Calculated properties

We ran rev-vdW-DF2 on P substituting for S in Sn3S2Se4 [P-3m1] (25% P) and found that its calculated HOMO-LUMO gap is 0.000 eV.
We ran r2SCAN on In2GaAs2Sb [Pmm2] and found that its calculated HOMO-LUMO gap is 0.000 eV.
We ran PBEsol on a neutral native O interstitial (O_i) in Rb4IrO4 [I4/m] (calculated in a cell of 36 atoms) (remark: not the ground state) and found that its calculated HOMO-LUMO gap is 0.049 eV.
We ran AM05 on a neutral In antisite on the As site (In_As) (site 3 of 5) in In4GaAs5 [Cm] (calculated in a cell of 30 atoms) and found that its calculated HOMO-LUMO gap is 0.000 eV.
When a Nb substitutional on Te (Nb_Te) (6-fold site) in beta-As2Te3 [R-3m] (1/21 substitution) is calculated with HSE06+D3(BJ), the calculated HOMO-LUMO gap is 0.000 eV.
We ran OFR2 on In5AlPSb5 [P1] and found that its calculated HOMO-LUMO gap is 0.032 eV.
We ran PBEsol on the neutral P vacancy (V_P) (site 2 of 4) in In3Al3P4As2 [P3m1] (calculated in a cell of 36 atoms) and found that its calculated HOMO-LUMO gap is 0.000 eV.
We ran PBEsol on a neutral Rb vacancy in RbSnBi [P63mc] (24-atom cell) and found that its calculated HOMO-LUMO gap is 0.000 eV.
When a Ge substitutional on In (Ge_In) (site 3 of 4) in In4TeS3 [Pm] (6.25% Ge-doped) is calculated with r²SCAN0, the calculated HOMO-LUMO gap is 1.517 eV, the total spin magnetic moment of the cell is 1 μB and the highest spin magnetic moment among all atomic sites is 0.190 μB.
We ran HSE06 on a neutral Ru antisite on the I site (Ru_I) (site 2 of 5) in Y6RuI10 [P-1] (calculated in a cell of 34 atoms) and found that its calculated HOMO-LUMO gap is 0.459 eV, its total spin magnetic moment of the cell is 3 μB and its highest spin magnetic moment among all atomic sites is 0.177 μB.
We ran mBEEF on the neutral Sn vacancy (V_Sn) (site 2 of 3) in Sn3Si13 [R3m] (calculated in a cell of 48 atoms) and found that its calculated HOMO-LUMO gap is 0.000 eV.
We ran HSE03 on a neutral native O interstitial (O_i) in BaTi2Nb2O6 [P4/mmm] (calculated in a cell of 33 atoms) and found that its calculated HOMO-LUMO gap is 0.000 eV.
We ran HSE06 on In2Ga8P5Sb5 [Cm] and found that its calculated HOMO-LUMO gap is 0.199 eV.
When a neutral Te antisite on the Sn site (Te_Sn) (6-fold site) in SrSn2Te3 [Pmc21] (calculated in a cell of 24 atoms) is calculated with r2SCAN, the calculated HOMO-LUMO gap is 0.188 eV.
We ran r2SCAN on a neutral As-on-Ga antisite (site 3 of 4) in Ga4AlAsSb4 [Imm2] (50-atom cell) and found that its calculated HOMO-LUMO gap is 0.203 eV.
When a Zn substitutional on Pd (Zn_Pd) in L12 Pd3Sn (1/24 substitution) is calculated with vdW-DF-cx, the calculated HOMO-LUMO gap is 0.000 eV.